First-principles data

| Crystal | Case | Functional | Remark | Result |
|---|---|---|---|---|
| amorphous Ta2O5 | Cd on Ta's site, mean over sites | r²SCAN | the same calculation in HSE06 failed its lab check; a learned potential made the glass | E(−/2−) - E$_{VBM}$ 1.60 eV; E(2−/3−) - E$_{VBM}$ 0.86 eV; E(−/3−) - E$_{VBM}$ 1.23 eV |
| amorphous 60TiO$_2$·25Al$_2$O$_3$·15HfO$_2$ | - | r2SCAN+rVV10 | a learned potential made the glass | ion-clamped dielectric constant 4.31; static dielectric constant 19.5 |